Calculated properties

The point defect Br_Se in pyrite-type OsSe2 (substitution level 1/16) was studied in PBE, where its energy of substitution equals 1.2 eV.